With HSE, we obtain for a S substitutional on P in Mg₂Sn₂PAs₃ (C2) (1 in 4) a calculated largest spacing between adjacent energy levels near the Fermi level of 1.108 eV and a calculated energy of the lowest unoccupied state relative to the highest occupied state of 0.000 eV.
Calculations on a Ga substitutional on Pt in CoPtGe₄ (R-3m) (1 in 4) with GGA-PBEsol yield a near-Fermi-level density of states (DOS, window half-width ≈ 0.4 eV) of 0.391 states/eV per atom.
Calculations on SrHfIr₂Al (I-4m2) with r2SCAN+SOC yield a near-Fermi-level density of states (DOS, window half-width ≈ 0.4 eV) of 0.496 states/eV per atom.
Calculations on the (100) surface of NbGeAs (P4/nmm) (7.1 Å film) with r2SCAN+D3(BJ) yield a near-Fermi-level density of states (DOS, window half-width ≈ 0.2 eV) of 0.580 states/eV per atom.
With HSE, we obtain for Cs₃RhF₆ (R-3) a calculated largest spacing between adjacent energy levels near the Fermi level of 4.693 eV and a calculated energy of the lowest unoccupied state relative to the highest occupied state of 4.693 eV.
Calculations on a Co substitutional on Ni (site 1 of 2) in PtNi₂Cu₃Al₆ (P4mm) (1 in 8) with r²SCAN yield a substitutional energy of 0.37 eV.
With LDA (VWN), we obtain for AuAl (101) (P4/nmm) (8.8 Å film) a near-Fermi-level density of states (DOS, window half-width ≈ 0.2 eV) of 0.399 states/eV per atom.
Calculations on a neutral Al vacancy (site 1 of 4) in Sr3CaAl8 (Cm) (36-atom cell, from the pure elements) with rev-vdW-DF2 (remark: doubtful: it includes the strain energy of another functional's geometry) yield a defect formation energy of 1.39 eV.
Calculations on a (110) film of Hf3SiN (about 10 Å thick (on the ordered crystal's own axes), with Ti for the outermost Hf) with r²SCAN yield a near-Fermi-level density of states (DOS, window half-width ≈ 0.2 eV) of 0.536 states/eV per atom, a spin polarization P close to the Fermi level of 14.01 % and a maximum site-projected spin moment of 0.757 μ_B.
Calculations on Ag₃Te₂ (101) (P-42₁m) (8.3 Å film) with DFT-LDA yield a workfunction of 5.37 eV.
Calculations on neutral Ti on the Pd site in TiRh₂Pd (P4/mmm) (32-atom cell, from the pure elements) with r²SCAN yield a defect formation energy of -0.85 eV.
With HSE, we obtain for the (100) surface of SrNiSi3 (I4mm) (6.2 Å film) a workfunction of 3.85 eV.